polar orthorhombic (Pca21) Hf0.5Zr0.5O2 with Ba on 3.12% of the cation sites and compensating vacancies on 1.56% of the O sites, (001) film at +1% biaxial strain, one quasi-random Zr16Hf15BaO63 cell, lowest unconstrained path found for polarization reversal in 32 formula units; LDA (remark: not checked against measurements; the path passes a structure below both polar states); polarisation switching barrier: 30.0 meV per formula unit
cubic ordered In0.25Al0.75P (P-43m), Ir_Al, an ordered alloy; HSE06 (remark: a charge may not be stable); max. stable charge state q: 2 e; lowest thermodynamically stable charge state: -2 e
decomposition of surface-bound CHC(O)CHC(O)O to surface-bound CC(O)CHC(O)O and hydrogen adatom on Rh(100); harmonic transition-state theory on RPBE//rev-vdW-DF2; log10 of the forward rate constant in s⁻¹ at 200 °C: 7.2; log10 of the forward rate constant in s⁻¹ at 300 °C: 8.3; log10 of the forward rate constant in s⁻¹ at 400 °C: 9.1; 300 °C reverse rate constant per site at unit coverages, log10(k/s⁻¹): 4.5
monoclinic zirconia, Al_Zr–Al_Zr complex, in its lowest form at each charge; DD-r2SCAN (remark: its two charges lie on unlike sites or axes; not checked against measurements); transition level (−2/0) above Ev: 2.15 eV; d(ET − EV)/dp, 0/-2 level: 17 meV/GPa; linear pressure coefficient of E_CBM − ε(0/-2): -15 meV/GPa
decomposition of surface-bound SiFCH3 to surface-bound SiCH3 and fluorine adatom on Pt(111); harmonic transition-state theory on RPBE//rev-vdW-DF2; log10 of the forward rate constant in s⁻¹ at 200 °C: -3.1; log10 of the forward rate constant in s⁻¹ at 300 °C: -0.2; log10 of the forward rate constant in s⁻¹ at 400 °C: 1.7; 300 °C reverse rate constant per site at unit coverages, log10(k/s⁻¹): 13.0
aqueous conversion of [Ce(C3H6NO2)(H2O)7]²⁺ (capped square antiprismatic, doublet, ligand bound by 1 amine N and 1 carboxyl O) to [Ce(C3H6NO2)(H2O)7]²⁺ (dodecahedral, doublet, ligand bound by 1 carboxyl O), ligand, in any protonation state: L-alaninate; ωB97M-V/SMD//B3LYP-D4 with no outer waters (remark: not checked against measurements); ΔG° at 25 °C: 13.9 kJ mol⁻¹
4H-SiC (P63mc), Cl on C's site next to Ga on Si's site, in its lowest form at each charge; r2SCAN (remark: not checked against measurements); donor level (0/+1) above Ev: 2.00 eV; d(ET − EV)/dp, +1/0 level: 5 meV/GPa; linear pressure coefficient of E_CBM − ε(+1/0): -2 meV/GPa
Pca2₁ ZrO2 with 6.25% Ta on cation sites and 3.12% N on anion sites, stress-free, one quasi-random Zr30Ta2O62N2 cell, uniform polarization reversal with the polar and spacer layers swapping roles; r2SCAN+rVV10 (remark: not checked against measurements); energy of the switched state relative to the initial state, with the dopant sites unchanged: 10.7 meV per formula unit; spontaneous polarization Ps (half the switched charge along c): 54.1 μC/cm2
BP atop Se-W-S (bottom to top) WSSe, AbA Ba stacking, sites lettered from the bottom, anions in capitals, strained to a common lattice; optB86b-vdW (remark: not checked against measurements; sensitive to the choice of valence shells); van der Waals gap (distance between facing atomic planes): 3.452 Å
β-gallium oxide (C2/m), Ge_Ga–Ca_Ga complex, charge +1, spin 1/2, on the Ga site with 4 O at a mean 1.84 Å and the Ga site with 6 O at a mean 2.00 Å, about C1 symmetry, nucleus: Ga with 6 O at 1.93 to 2.07 Å, 2.07 Å from the atom with the most spin; PBEsol on HSE06 geometries; e²qQ/h for ⁶⁹Ga: 10.2 MHz; Voronoi atomic spin population ρ: -0.004 electrons
transfer of one hydrogen atom from Si3H8* to the surface, leaving SiH3SiHSiH3*, on NiSi(111) (Ni/Si-terminated, 2.6 preadsorbed PF3/nm²), 1.16 nm² cell; RPBE//rev-vdW-DF2 (remark: any barrier to entering the layer is left out); energy of the activated complex relative to the reactant in the gas phase: 1.21 eV
an extra Be atom in amorphous Ni60Nb40, relaxed from the largest voids, mean over sites; r2SCAN (remark: not checked against measurements; a learned potential made the glass); formation energy in the Be-rich limit (bulk Be reference): -0.37 eV
fluorinated bixbyite In2O3(111), with 3.4 F per nm², ligand transfer F* + Al(CH3)3 → CH3* + AlF(CH3)2, which hands CH3 to a top In atom (originally bonded to 3 O and 3 F; already with 2 CH3 in place of as many F; already 2.7 Å from its original site), 1.78 nm² cell; r2SCAN+rVV10 (remark: this method missed its lab check on barriers; a higher saddle may lie on the way; other bonds change too); activation energy of the reverse reaction, measured from the adsorbed products: 2.37 eV
monoclinic HfO2 (P21/c), In on Hf's site next to Sn on Hf's site, charge 0, spin 1/2, about C1 symmetry, nucleus: O with 2 Hf at 2.01 to 2.04 Å and 1 In at 2.20 Å, 2.8 Å from the atom with the most spin; PBEsol on HSE06 geometries (remark: a lower, rearranged state exists); isotropic hyperfine parameter a for ¹⁷O: -2.68 MHz; electron–nuclear dipolar coupling constant T for ¹⁷O (A∥ = A_iso + 2T): -9.37 MHz; ¹⁷O quadrupolar coupling constant CQ: 0.45 MHz; Voronoi atomic spin population ρ: 0.059 electrons
initially bare α-MoO3(010), after replacing 0.8 O per nm² by 2 Cl each, reaction O(surface) + Cl2(g) → 2 Cl(surface) + 1/2 O2(g), 1.29 nm² cell; RPBE//r2SCAN+rVV10 (remark: not checked against measurements; a rebuilt layer, which a real surface needn't reach; the slab may be too thin); mean ΔE_rxn from zero up to this coverage: 1.61 eV
Mo(110)–amorphous Al2O3–Mo(110) junction with O added at an areal density of 6.2 nm⁻², added O atom (bonded to 1 Al at 1.86 Å and 3 Mo at 2.08 to 2.19 Å; 1.1 Å outside the electrode's outer plane) at interstitial O (1.1 Å outside the electrode's outer plane) in a stack; PBEsol ΔSCF on r2SCAN geometries (remark: atoms' shifts narrowly missed their lab check; one small model of the interface; the stack has a lower, rebuilt form; the shift's zero is unsure by a few tenths of an eV); O 1s core-level shift relative to the mean binding energy 3 to 5.5 Å from the metal in defect-free amorphous Al2O3: -1.00 eV; O 1s ΔBE, initial-state part (ref. mean line 3–5.5 Å from the metal in defect-free a-Al2O3): 0.57 eV; final-state (screening) contribution to the O 1s binding-energy shift with respect to the mean peak position 3–5.5 Å from the metal in amorphous Al2O3 without the defect: -1.57 eV
a-InGaZnO4 at a low density of 5.53 g/cm³, Zn atom (neighbours O at 1.91, 1.96 and 2.17 Å; H at 1.59 Å; nearest metal In at 2.96 Å; 1.59 Å from the defect) at two interstitial H from a split H2 (charge 0; as one H on metal and a hydroxyl; the metals nearest to either H are Zn at 1.6 Å, Ga at 2.4 Å, Zn at 2.5 Å, Ga at 2.6 Å and Zn at 2.7 Å); LAK ΔSCF on r2SCAN geometries (remark: not checked against measurements; a learned potential made the glass); EB(Zn 2p) − ⟨EB(Zn 2p, defect-free film)⟩: -0.36 eV
HfB2 (P6/mmm), W migration by the vacancy mechanism, on Hf's site, paired with a vacancy of Hf; optB86b-vdW on r2SCAN geometries (remark: not checked against measurements; may not be converged with the cell's size); vacancy–solute binding energy, positive for attraction: 0.64 eV
amorphous 3:2:1 indium-gallium-zinc oxide, In atom (with a share of the trapped electrons; neighbours O at 2.17, 2.18, 2.23, 2.25 and 2.27 Å; nearest metal Ga at 2.70 Å; 4.92 Å from the defect) at an O vacancy holding one H (charge -1; as H on metal; the missing O was bonded to 1 In and 2 Ga; nearest metals Ga at 1.8 Å, In at 2.4 Å, Ga at 2.8 Å, In at 3.4 Å and Ga at 3.5 Å); r2SCAN (remark: a learned potential made the glass; it may ionize in a larger cell; metals trap two of the electrons, and in HSE06 such forms are almost never as stable as charge +1); increase in s-electron count within the atomic sphere relative to the same atom without the defect: 0.09
Ge3N4 (P63/m), β-Si3N4-type structure, in shear on (0001) along [-12-10], other stresses relaxed; r2SCAN; shear component of the Cauchy stress at an imposed shear strain of 1.4%: 0.98 GPa; shear component of the Cauchy stress at an imposed shear strain of 3.5%: 2.49 GPa; shear component of the Cauchy stress at an imposed shear strain of 7%: 4.89 GPa; shear component of the Cauchy stress at an imposed shear strain of 10.5%: 7.24 GPa; shear component of the Cauchy stress at an imposed shear strain of 14%: 9.52 GPa; shear component of the Cauchy stress at an imposed shear strain of 17.5%: 11.7 GPa
solid Fe2(C4H8S2)(CO)6 (C4H8S2 has SMILES CCC([S-])C[S-]), molecular crystal, space group P-1, 4 formula units per primitive cell, an ordered model of a disordered crystal; rev-vdW-DF2; density: 1.843 g/cm³
bare Pd(111), surface Pd atom (bonded to 9 Pd, and to Ti of the adsorbate; 0.1 Å above the adsorbate-free surface's top heavy atom) beside the adsorbed product of the step Ti(NMe2)4 → Ti(NMe2)3* + NMe2*, coverage 0.95 per nm²; r2SCAN+rVV10 (remark: the product may have lower forms); min. Pd-Pd bond distance: 2.73 Å; largest bond length d(Pd–Pd): 2.83 Å; r(Pd_surf–Ti_ads): 2.43 Å
vapor-phase conversion of Mo(C6H6)(CO)2 into Mo(SiH2Cl)(C6H6)Cl(CO)2 via SiH2Cl2 oxidative addition; r2SCAN-D4//ωB97X-D3(BJ) (remark: the same calculation in ωB97M-V missed its lab check on activation energies; part of the path wasn't followed, so the barrier may be higher); enthalpic barrier at 298 K from infinitely separated reactants along the singlet reaction path: -54.9 kJ mol⁻¹
C dangling bond with three Si neighbors and an added Cl atom near the 4H-SiC(0001)/Al2O3 interface, 1.1 Å into the 4H-SiC from interface 2, the C face, (000-1), of 4H-SiC against Al2O3; HSE06 (remark: one site in one model; a lower structure may be missing; the passivant also bonds to other atoms; the passivant doesn't stay bonded at the defect; the defect moves or rebonds away from this site; its depth differs with its charge; this method missed its lab check); 0/-1 trap level above the valence band edge of 4H-SiC: 0.60 eV
isolated B atom on free-standing pristine single-layer 1H-WS2, at the transition state for passing through; rev-vdW-DF2 on r2SCAN+rVV10 geometries (remark: bonds of the sheet break open); total magnetic moment: 1 Bohr magnetons
wurtzite-structure AlN containing 4.17 at.% beryllium and 4.17 at.% titanium relative to total cations, stress-free, one quasi-random Al44Be2Ti2N48 cell, lowest unconstrained path found for polarization reversal in 48 formula units; PBEsol (remark: not checked against measurements); polarisation switching barrier: 81.6 meV per formula unit
cubic gallium antimonide (GaSb) (F-43m), in tension along [100], other stresses relaxed; r2SCAN; E_strain at tensile strain ε = 30%: 434.5 meV per atom; E_strain at tensile strain ε = 32.5%: 487.0 meV per atom
am-Ta2O5 with a surface OH concentration of 4.7 per nm², C atom (in C7H12HfNO; bonded to H, 2 C and Hf; one of 5 alike) of the adsorbed product of the step O-Hf(C5H5)(NMe2)2* + H2O → O-Hf(C5H5)(NMe2)(OH)* + HNMe2 (earlier: HfCp(NMe2)3 binds at O-H and loses NMe2 as HNMe2), coverage 0.79 per nm²; HSE06 ΔSCF on r2SCAN+rVV10 geometries (remark: not checked against measurements; one small patch, and a learned potential made the glass; the surface is metastable, as it has a lower form; the product may have lower forms); shift in carbon 1s binding energy from that of carbon bonded to H, 2 C and Hf in gaseous cyclopentadienyltris(dimethylamido)hafnium: -0.47 eV
trigonal Ni-Al compound Ni2Al3 (P-3m1), Zr diffusion by exchange with a vacancy, on Al's site, paired with a vacancy of Al; r2SCAN (remark: in the lowest pair an atom of Ni has filled the Al vacancy and left its own site empty); Bader charge of Zr in the lowest-energy configuration: 1.48 e; Zr magnetic moment in the lowest-energy configuration: 0 Bohr magnetons; relaxation volume Ω_rel of the lowest-energy state: -1.9 Å^3; shortest Zr–Ni interatomic distance in the most stable configuration: 2.44 Å; shortest Zr–Al interatomic distance in the most stable configuration: 2.93 Å
tetragonal SrTiO3 (I4/mcm), Al on Ti's site, net spin 1 μB at charge 0 and 0 μB at charge -1; HISS (remark: one charge is never the lowest (negative U); depends on the cell's size; may include a distortion of the host itself; from an extrapolated curve; such barriers missed their lab check, and real ones can be far lower); activation barrier for capture of an electron at charge 0, Marcus model: 0.71 eV; ΔEb for hole capture, q = -1 (classical, from potential energy curves along the configuration coordinate): 0.07 eV; Marcus barrier height for hole trapping at the defect with charge -1: 0.07 eV
hexagonal indium nitride (InN) (P63mc), cleavage along the (10-10) plane, wurtzite structure, cut between atomic planes 2.05 Å apart, with In and N outermost on both sides; r2SCAN; cohesive stress at a rigid separation of 1.4 Å: 11.3 GPa; cohesive stress at a rigid separation of 1.9 Å: 5.71 GPa; cohesive stress at a rigid separation of 2.6 Å: 2.10 GPa; cohesive stress at a rigid separation of 3.6 Å: 0.54 GPa
amorphous gallium-zinc oxide (1:5 Ga:Zn), O atom (bonded to 1 Ga and 3 Zn; 3.93 Å from the defect) at interstitial H (charge -1; as a hydroxyl; nearest metals Zn at 2.3 Å, Zn at 2.3 Å, Zn at 2.4 Å, Zn at 2.4 Å and Zn at 2.5 Å); LAK on r2SCAN geometries (remark: such values missed their lab check; a learned potential made the glass; it may ionize in a larger cell; metals trap two of the electrons, and in HSE06 such forms are almost never as stable as charge +1; includes a lasting rearrangement of the glass); NQCC C_Q for ¹⁷O: -2.49 MHz